{"formula": "elementary step cyclo[C(C(CH2)2)CCHC(CH3)CHCH]* -> cyclo[C(C(CH)(CH2))CCHC(CH3)CHCH]* + H* on the Ru(10-15) surface", "xc": "r²SCAN+rVV10//rev-vdW-DF2", "remark": "not checked against measurements", "reaction energy for separately adsorbed reactants and products [eV]": -0.41}
{"formula": "CH3N(C)CH2* fragmentation step giving CH3NC* + CH2* on an Mo(110) slab", "xc": "r²SCAN+rVV10//rev-vdW-DF2", "remark": "not checked against measurements", "reaction energy for separately adsorbed reactants and products [eV]": -1.07}